Simulation summary

VMnFeZn in F-43m, #216 by DFT (PBEsol) (remark: doubtful) → θ_D^el 461.3 K
Al3PAs2 in I-4m2, #119, on the lattice of Ga3PAs2 by HSE06 hybrid DFT → calculated minimum direct band gap 2.537 eV
ScAgZnAl in F-43m, #216, on the lattice of ScCuZnAl by DFT (PBEsol) → electronic density of states near the Fermi level (within about 0.2 eV) 0.281 states/eV per atom, mean carrier speed at the Fermi energy 8.157 10⁵ m/s, G_H 53.83 GPa, Young's modulus (Voigt–Reuss–Hill average) 144.7 GPa, elastic stiffness constant C11 186.9 GPa, elastic stiffness constant C12 139.0 GPa
hexagonal beta-CuCNS, -3% uniaxial strain along [11-20] by HSE06 hybrid DFT → mean transverse normal strain 0.901 %
Sr2Pb2SiGe in Imma, #74, on the lattice of Sr2Ca2SiGe by r2SCAN meta-GGA → electronic density of states near the Fermi level (within about 0.4 eV) 0.552 states/eV per atom
MgPb4SSe4 in I4/m, -1% biaxial strain in the (001) plane by DFT (PBEsol) → cell volume per atom 25.9 Å³ per atom
C6F8O4 in P-1, #2, at 3 GPa by vdW-DF3-opt1 → calculated minimum direct band gap 3.105 eV
LaInMgTeSe2 in Pm, #6 by r2SCAN meta-GGA → m_e* 1.01 mₑ
Be2CuScTe4 in I-42m, on the lattice of Be2CuGaTe4 by TASK → calculated VBM–CBM gap 1.86 eV
Sr6Pt2Au in P-31m, #162 by r2SCAN meta-GGA → cell volume per atom 39.0 Å³ per atom
Au3Sn4 in R-3m, #166 by SevenNet-l3i5 (machine-learned potential) → ΔE_f -0.12 eV per atom
CoIrNi4Zn2C2 in I4/mmm, #139 by DFT (PBEsol) → bulk modulus B_0 236 GPa
YCuSe2 in C2/m, #12 by PET-OMAD-S (machine-learned potential) (remark: without LO-TO splitting) → highest Γ-point phonon frequency 207 1/cm
Ni3AuO in Pm-3m, #221 by SOGGA (remark: without LO-TO splitting) → highest Γ-point phonon frequency 535 1/cm
CaSiS3 in Pm-3m, #221 by WC → ΔE_f -0.86 eV per atom
Zr2Ta2NbNi in C2/m by r2SCAN meta-GGA → power reflection coefficient at 589 nm 62.59 %, n(589 nm) 2.918, absorption index k at 589 nm 3.981, n(193 nm) 1.422, absorption index k at 193 nm 2.470